Simulation summary

With transition-state theory on optB88-vdW//r2SCAN+rVV10 (no better than guessing on published processes), we obtain for the initial uptake of tetrakis(dimethylamido)hafnium after the inhibitor acetylacetone (enol) (100 Pa; a layer with a one-molecule gap in each cell wherever it stays) on bare ruthenium(0001) versus amorphous HfO2, OH coverage 6.7 nm⁻² (precursor at 10 Pa) (remark: r2SCAN+rVV10 missed its lab check on sticking probabilities; first steps on ideal surfaces, not a film's selectivity; one patch of a glass that a learned potential made; the limits are for a further step that takes 1 s or no time; this approach missed its lab check on selectivity; uptake on HfO2 is rough; uptake on Ru(0001) may be too high) a lower limit of log_10[R_uptake(Ru(0001))/R_uptake(HfO2)] at 150 °C of 4.7, a lower limit of log_10[R_uptake(Ru(0001))/R_uptake(HfO2)] at 250 °C of 4.5, a lower limit of log_10[R_uptake(Ru(0001))/R_uptake(HfO2)] at 350 °C of 3.7, an upper bound for the uptake rate on Ru(0001) relative to that on HfO2, as log10, at 150 °C of 15.4, an upper bound for the uptake rate on Ru(0001) relative to that on HfO2, as log10, at 250 °C of 13.1 and an upper bound for the uptake rate on Ru(0001) relative to that on HfO2, as log10, at 350 °C of 11.0.